First-principles data

zincblende Ge0.5Si0.5, Er replacing Si (Er_Si)
functional: HSE
nearest-neighbor Er-Ge distance (charge state +1): 2.69 Å
distance of the Er atom from the lattice site, charge +1: 1.04 Å
nearest-neighbor Er-Ge distance (charge state 0): 2.69 Å
distance of the Er atom from the lattice site, charge 0: 0.99 Å
nearest-neighbor Er-Ge distance (charge state -1): 2.75 Å
distance of the Er atom from the lattice site, charge -1: 1.05 Å